Calculated properties

crystal, symmetry, case, theory, remark, result
Sr3Y(BO3)3, "R-3, No. 148", -, DFT (r2SCAN), -, strongest Raman line 322 cm-1; strongest Raman line percent of area 16; strongest Raman line efficiency 18 ×10⁻⁹ per cm per sr; total Raman efficiency 120 ×10⁻⁹ per cm per sr; mean electronic permittivity 3.03
CrO3, Ama2, electrons, r2SCAN with spin–orbit coupling, "The electrons are so heavy that they may hop rather than move in bands, which the calculation assumes", Seebeck coefficient at 900 K (doping 1e+18 per cm³) -876 μV/K; Seebeck coefficient at 900 K (doping 1e+19 per cm³) -677 μV/K; Seebeck coefficient at 900 K (doping 1e+20 per cm³) -479 μV/K; Seebeck coefficient at 900 K (doping 1e+21 per cm³) -279 μV/K
HfZrC2, "P4/mmm, No. 123", -, DFT (r2SCAN), -, volume 13 Å³ per atom
Ba3GaN3, "P63/m, No. 176", 300 K, DFT (r2SCAN), -, frequency below which heat is carried (50%) 37 cm-1; frequency below which heat is carried (90%) 182 cm-1
CaCrO4, I41/a, at 600 K, DFT (r2SCAN), -, lattice thermal conductivity 2.0 W/(m K); isotopically pure lattice thermal conductivity 2.0 W/(m K); lattice thermal conductivity in 100 nm grains 1.9 W/(m K); lattice thermal diffusivity 0.67 mm²/s; isochoric heat capacity 3.03 MJ/(m³ K); heat capacity weighted anharmonic linewidth percent of frequency 5.3
Hg3TeSe2, "Cc, No. 9", -, r2SCAN+rVV10, without LO-TO splitting, highest zone-center phonon frequency 176 cm⁻¹
KY2CuS4, "Cmcm, No. 63", -, DFT (r2SCAN), -, "rms displacement at 298 K (Cu, a) 0.113 Å; rms displacement at 298 K (Cu, b) 0.115 Å; rms displacement at 298 K (Cu, c) 0.100 Å; rms displacement at 298 K (S, a) 0.085 Å; rms displacement at 298 K (S, b) 0.093 Å; rms displacement at 298 K (S, c) 0.097 Å"
Ca2Mo3O8, "P-1, No. 2", -, r2SCAN+U, without LO-TO splitting, highest zone-center phonon frequency 663 cm⁻¹